- orthorhombic Rb2Ag2HfTe4 [C222]: HSE computed minimum vertical gap between the valence and conduction bands 2.33 eV, computed Eg^SOC 2.04 eV, computed spin-orbit-corrected direct band-gap energy 2.29 eV
- tetragonal Rb2KRuOF5 [I4mm]: r²SCAN cell volume per atom 17.8 Å^3/atom
- NaNpF6 [Fm-3m]: r2SCAN shifted to the HSE06 gap photon energy hν at the 10 per micron onset of direct absorption 6.58 eV, direct contribution to the absorption coefficient at 589 nm 0.00 per μm, ideal solar cell efficiency for a 0.5 μm thick absorber with direct absorption only 0.1 %
- Sr6IrGa [Amm2]: r²SCAN Vzz at the Ga nucleus 8.42 ×10²¹ V/m², EFG asymmetry (Ga) 0.87, magnitude of CQ(Ga) 34.8 MHz, highest NQR transition frequency for Ga 19.5 MHz
- monoclinic CeMn2I8 [C2/m]: r2SCAN+U+rVV10 Ce 5d PDOS per atom integrated over occupied states 2.1, Ce 4f PDOS per atom integrated over occupied states 1.1, centroid of the occupied Ce 4f PDOS (E_VBM = 0) -0.69 eV, Mn 3d PDOS per atom integrated over occupied states 5.3, centroid of the occupied Mn 3d PDOS (E_VBM = 0) -3.84 eV, I 5p PDOS per atom integrated over occupied states 5.3
- KTl3(SeO3)2 [P-3m1]: r²SCAN average electron effective mass 1.10 m_0
- KCuZrTeS2 [Cmcm]: r2SCAN+rVV10 Bader partial charge averaged over K sites 0.82 e, Bader partial charge averaged over Cu sites 0.28 e, Bader partial charge averaged over Zr sites 2.05 e, Bader partial charge averaged over Te sites -0.83 e, Bader partial charge averaged over S sites -1.16 e
- tetragonal Ti4PdIn5 [P4/mmm]: r²SCAN computed band gap 0.00 eV